Simulation summary

r2SCAN-L run on bismuth antimonate (Cm, #8) (remark: doubtful) finished: hole mass (harmonic mean over directions) = 1.303 m_e
r2SCAN+rVV10 run on ScSb3STe5 (R3m, #160) finished: hole mass (harmonic mean over directions) = 0.397 m_e